Computed values

B1WC predicts that LiAuH2 (lithium gold hydride) (No. 166) (uniaxial strain ε = +3% along [0001]) has a calculated band gap of 1.05 eV. MACE-MPA-0 (machine-learned potential) predicts that the Co-Ag-Sn compound CoAgSn4 (No. 123) has a lowest optical phonon at the zone centre (negative if imaginary) of 45.22 cm⁻¹. TM predicts that the Hf-Mo-Cu compound Hf2MoCu (No. 123) has an energy of formation of -0.12 eV per atom. SOGGA predicts that ScAl3N4 (scandium aluminum nitride) (No. 38) has a volume of 11.4 Å³ per atom. HSEsol gives SrCaPt2Ga (Imm2) a lowest optical phonon at the zone centre (negative if imaginary) of 87.67 cm⁻¹. SevenNet-l3i5 (machine-learned potential) gives Ta6C5 (C2/m) (-2% biaxial strain in the (001) plane) a volume of 11.9 Å³ per atom. DFT (PBEsol) gives ScPb2TaO6 (scandium lead tantalum oxide) (No. 38) a calculated band gap of 2.74 eV. WC gives HfZrS3Se (Pm) (-2% uniaxial strain along [001]) a calculated band gap of 0.58 eV. GW (G0W0 from PBEsol) gives Sr4CaS5 (strontium calcium sulfide) (No. 139) a calculated smallest direct gap of 3.987 eV. LDA (VWN)+U gives Ba2ScFeO6 (barium scandium iron oxide) (No. 225) (remark: not the ground state) a net moment of 0.30 μB per atom. r2SCAN meta-GGA gives In5AlAs3Bi3 (No. 156) (uniaxial strain ε = -3% along [11-20]) (remark: doubtful: differences from other cells or methods may come from unequal k-meshes, smearings or other settings) a lowest optical phonon at the zone centre (negative if imaginary) of 18.10 cm⁻¹. r2SCAN+D3(BJ) predicts that Zr2TiS2Se4 (No. 12) has a mean distance from Zr to its 6 nearest neighbours of 2.616 Å.